Computed values

Compound & Case & Method & Remark & Minimum Si–O interatomic distance in charge state +4 [Å] & Minimum Si–O interatomic distance in charge state +3 [Å] & Minimum Si–O interatomic distance in charge state +2 [Å] & Minimum Si–O interatomic distance in charge state 0 [Å] \\
\hline
cubic lanthanum oxide & Si$_\text{i}$ defect & HSE06 & this charge state isn't settled & 1.63 & 1.62 & 1.69 & 1.75 \\